DFT results

r²SCAN + harmonic transition-state theory predicts that threefold-coordinated Si atom bonded to two Si and one O, close to the HfO₂/Si(001) interface (0.4 Å into the Si from interface 1, the upper (001) face of Si against HfO2, total charge 0, reaction: Si-H → bare Si + H on a nearby anion) (remark: one path at one site in one model; only H's modes are counted; no tunnelling; the same calculation in HSE06 missed its lab check) has a forward H/D kinetic isotope effect at 125 °C of 2.3 and a forward H/D kinetic isotope effect at 400 °C of 1.8. r²SCAN-D4//ωB97X-D3(BJ) predicts that the pre-reaction complex of the gas-phase addition MoO₂Br₂ + NH₃ → MoO(NH₂)(OH)Br₂ (singlet state) (remark: not checked against measurements) has a ΔH(298 K) relative to separated reactants of -63.8 kJ mol⁻¹. HSE06 predicts that a vacancy–H defect pair (v(Si)–Hᵢ) in 4H-SiC (4H polytype, charge 0, spin 3/2, on the hexagonal site of Si, about C3v symmetry, nucleus: H with 1 C at 1.11 Å, part of the defect, 2.54 Å from the atom with the most spin) (remark: a state with opposed spins is lower; not HSE06's ground state) has an isotropic hyperfine constant a of the ¹H nucleus of 3.19 MHz, an axial component b of the ¹H hyperfine tensor (with A∥ = a + 2b) of 2.72 MHz, a Voronoi spin population of the atom of 0.097 electrons, a s-orbital spin population in the atom's PAW sphere of 0.003 electrons and a p contribution to the site's PAW-sphere spin magnetisation of 0.004 electrons. RPBE-D3//r²SCAN+rVV10 gives N2H4 adsorbed on hydroxylated rutile SnO2(110), with 4.7 terminal OH and 4.7 bridging OH per nm² (coverage 0.78 per nm², intact) (remark: not checked against measurements; depends on the slab's thickness) an adsorption energy (negative if bound) of -0.63 eV. RPBE on r²SCAN+rVV10 geometries predicts that single Li atom on freestanding monolayer 1H-WSe₂ with one W and three adjacent Se atoms removed from the upper face (remark: the same calculation in r2SCAN+rVV10 missed its lab check) has a −ΔE_ads at the most stable site, relative to the free atom of 2.34 eV, a saddle-point energy for passing through, measured from the free-atom limit of -2.17 eV, an energy at the most stable site relative to an adatom on the pristine sheet of -1.66 eV and an energy of the penetration transition state referenced to the adatom on the pristine sheet of -1.48 eV. a collision-limit estimate on ωB97M(2)//PBE0-D3(BJ) predicts that the gas-phase reaction Te(iBu)2 → Te(iBu) + iBu (remark: not checked against measurements) has a log10 of the upper limit to the high-pressure-limit rate constant (s⁻¹) at 200 °C of -4.8, a log10 of the upper limit to the high-pressure-limit rate constant (s⁻¹) at 300 °C of -0.4 and a log10 of the upper limit to the high-pressure-limit rate constant (s⁻¹) at 400 °C of 2.7. scalar-relativistic PBE0 predicts that the isolated neutral H–La diatomic system (CM-frame energies, classical scattering off the repulsive wall of the lowest electronic state found) (remark: not checked against measurements) has a σm at 100 eV of 1.35 Å², a σm at 300 eV of 0.617 Å², a σm at 1000 eV of 0.224 Å² and a σm at 3000 eV of 0.0737 Å². HISS gives an O vacancy with 2 N in place of 2 O beside it near the interface of amorphous Al2O3 on amorphous InGaZnO4 (1.2 Å into the amorphous Al2O3 from interface 1) (remark: one site in one model; a metastable level in HSE06; includes a wider rearrangement of the stack; an unsure charge correction; the same calculation in HSE06 missed its lab check) a thermodynamic transition level ε(+2/+1) relative to the valence band maximum of amorphous InGaZnO₄ of 2.16 eV. r2SCAN gives the recoil ejection of Cl from the surface of surface obtained by adding 1.7 HCl units per nm² to clean Si(100) with p(2×2) dimer buckling (PKA: outermost Cl with 1 Cl–Si bond to the surface, direction: outward normal, cell: 1.18 nm², temperature: 0 K) (remark: on a coarse k-mesh that may miss the band edges) a calculated Eg (slab, before recoil) of 0.78 eV. r²SCAN-D4/SMD//B3LYP-D4 predicts that the aqueous cleavage of the Si-F bond of Si(OSiH3)3-F (a cluster model of fluorinated SiO2) by water (helped by NH4⁺) (3 extra explicit H2O, [etchant] = 1 M, associative pathway) (remark: this method missed its lab check) has a Gibbs free energy of the reactant complex relative to the separated reactants at 25 °C of 34.8 kJ mol⁻¹, a G_rel of the 1st TS (forming Si–O bond, 25 °C, zero at separated reactants) of 56.5 kJ mol⁻¹, a ΔG for forming the first intermediate, an adduct, from the separate reactants at 25 °C of 42.4 kJ mol⁻¹, a ΔG of the second intermediate vs. separated reactants (adduct, 25 °C) of 57.9 kJ mol⁻¹, a Gibbs energy ΔG of the Si–F bond-breaking transition state TS3 at 25 °C referenced to infinitely separated reactants of 73.9 kJ mol⁻¹ and a G_rel of the product complex (25 °C, reference: infinitely separated reactants) of 36.3 kJ mol⁻¹. r²SCAN-D4/SMD//B3LYP-D4 with 12 explicit outer waters predicts that the aqueous-phase ligand substitution [Sn(H₂O)₅]²⁺ + HPO₄²⁻ → [Sn(HPO₄)(H₂O)₃] + 2 H₂O (ligand, in any protonation state: phosphate) (remark: the same calculation in ωB97M-V/SMD missed its lab check; the method's mean absolute error on like measurements is 1.9 log units) has a common logarithm of the equilibrium binding constant at 25 °C of 4.1. CCSD(T)//ωB97X-D3(BJ) predicts that the gas-phase dissociation Si(OH)(OtBu) → Si(OtBu) + OH (remark: not checked against measurements) has a BDE(0 K) of 5.33 eV. r²SCAN+rVV10 predicts that a freestanding (011)-oriented Hf₀.₅Zr₀.₅O₂ thin film 8 cation layers thick, cut from the ferroelectric orthorhombic Pca2_1 phase (spontaneous polarization along c, Hf/Zr/Hf/Zr plane sequence, 2 OH⁻/37 Å² added to the + face, 2 H⁺/37 Å² to the − face) (remark: not checked against measurements) has an ECN of cation layer 7 from the P+ surface of 6.4 and an ECN of cation layer 8 from the P+ surface of 4.9. r²SCAN+rVV10//rev-vdW-DF2 predicts that gaseous CuC11H23N2O in the saturated vapor over solid Cu2(C11H23N2O)2 (C11H23N2O has SMILES CC(C)N=C([N-]C(C)C)OC(C)(C)C) (molecular crystal, space group 61 (Pbca), unit cell of 4 formula units) (remark: the same calculation in rev-vdW-DF2 missed its lab check on differences between like compounds; melting and decomposition are ignored) has a mole fraction at T(P_vap = 1 Torr) of 2.3e-19. r²SCAN + Landauer transport predicts that the L12 Al3Sc(111) / 8.1 C atoms per nm² / L12 Al3Sc(111) junction (listed from the bottom up, close-packed rows parallel, the two leads aligned) (remark: this method missed its lab check on sharp joins of pure metals; an idealized interface; a lower structure may exist) has a resistance-area product of 1.93 fΩ m², an average probability of electron reflection of 51.3 % and a conductance per area from the Landauer formula of 0.2656 ×10¹⁵ S/m². PBEsol gives Pd2Al3 (P-3m1) (D513 structure, in tension along [0001], other stresses relaxed) a true stress at 15% elongation of 15.7 GPa, a true stress at 17.5% elongation of 16.0 GPa, a true stress at 20% elongation of 15.9 GPa and a true stress at 22.5% elongation of 15.0 GPa. r²SCAN ΔSCF on r²SCAN+rVV10 geometries gives a C atom (in CH3; bonded to 3 H, and to 3 W of the surface) of reacted Pt(MeCp)Me3 (split into C8H13Pt (on W) and CH3 (on W)) on clean W(110) (adsorbed at a surface density of 0.88 × 10¹⁴ per cm²) (remark: not checked against measurements; other products may be lower) a C 1s BE shift (adsorbate-free surface WF added, ref. C bonded to 3 H and Pt in MeCpPtMe3 gas) of -0.26 eV, an initial-state part of the C 1s shift (relative to C bonded to 3 H and Pt in gaseous Pt(MeCp)Me3, after adding the adsorbate-free surface's work function) of 2.21 eV and a final-state (screening) part of the C 1s shift (relative to C bonded to 3 H and Pt in gaseous Pt(MeCp)Me3, after adding the adsorbate-free surface's work function) of -2.47 eV. r²SCAN-D4/SMD//B3LYP-D4 predicts that the aqueous cleavage of the Si-Si bond of Si(SiH3)2(OH)-SiH3 (a cluster model of silicon) by water (1 further explicit water, in pure water, direct path with no adduct) (remark: this method missed its lab check; the change with temperature is unreliable) has a decadic logarithm of the Eyring–Polanyi rate per bond in s⁻¹ at 80 °C in neat water of -7.0 and a decadic logarithm of the Eyring–Polanyi rate per bond in s⁻¹ at 160 °C in neat water of -4.7. RPBE//rev-vdW-DF2 predicts that cyclo[C(CHCH3)CHCHCHCH] adsorbed on Al/Co-terminated CoAl(110) (remark: the same calculation in rev-vdW-DF2 missed its lab check) has an adsorption energy E_ads (negative = bound) of -0.79 eV and a formation energy relative to CH₄(g) and H₂(g) of 8.24 eV. r²SCAN molecular dynamics predicts that the recoil ejection of H from the surface of initially adsorbate-free Ru(0001) slab with H added at an areal density of 1.3 nm⁻² (single trajectory, topmost H bonded to 3 Ru atoms of the slab and given 3.067 eV of kinetic energy along the outward normal, 0.76 nm² supercell, T = 0 K) has a peak restoring force on H of 2.02 eV/Å, a displacement of H along the outward surface normal at the maximum restoring force of 0.98 Å, an off-normal flight angle at the point of H escape of 1 degrees, a lateral kinetic energy of the H atom as it clears the surface of 0.00 eV, a kinetic energy of the substrate when H clears the surface of 0.01 eV and a maximum atomic displacement in the slab as the H atom clears the surface of 0.01 Å. PBEsol predicts that m-phase (P21/c) ZrO₂ containing 12.5 at.% Y on a cation basis and compensating V_O on 3.12% of the O sites, with Y successively filling adjacent cation planes parallel to (001) of the polar phase (fully relaxed Zr₂₈Y₄O₆₂ supercell) (remark: not checked against measurements; the polar phase is strongly distorted) has an energy above the polar orthorhombic phase (Pca2_1) of -21.1 meV per formula unit. r²SCAN molecular dynamics predicts that the recoil ejection of N from the surface of pristine (101̄0) facet of AlN (single trajectory, topmost N bonded to 3 Al atoms of the slab and given 11.28 eV of kinetic energy along the outward normal, 0.93 nm² supercell, T = 0 K) has an increase in potential energy at t = 51.02 fs of 8.77 eV, an increase in potential energy at t = 61.87 fs of 9.15 eV and an increase in potential energy at t = 75.2 fs of 9.37 eV. RPBE+D4 predicts that diffusion of the Cu self-interstitial along the coincidence interface of Al-terminated θ-CuAl2(001) with two sheets of graphene (coincidence lattice of 3:20 surface meshes, azimuthal rotation 15°, graphene strained by 3.5% and -0.4%) (remark: the same calculation in r2SCAN missed its lab check; an idealized interface; its dispersion energy is unsure) has a [010] migration barrier of 0.45 eV, a [1̄00] migration barrier of 0.45 eV, an excess migration barrier over bulk for the easiest direction of -0.23 eV and a migration barrier in the easiest direction minus the bulk's, plus the segregation energy of -0.90 eV. r2SCAN gives an O atom (bonded to 2 In and 2 Ga; 3.61 Å from the defect) at an O vacancy holding one H (charge +1; as H on metal; the missing O was bonded to 1 In and 2 Zn; nearest metals Zn at 1.8 Å, In at 2.2 Å, Zn at 2.3 Å, In at 2.8 Å and Ga at 3.1 Å) in a-InGaZnO₄ model prepared by cooling at 270 K/ps (remark: such values missed their lab check; a learned potential made the glass; includes a lasting rearrangement of the glass) a C_Q(¹⁷O) of 1.74 MHz and a quadrupolar asymmetry of 0.68.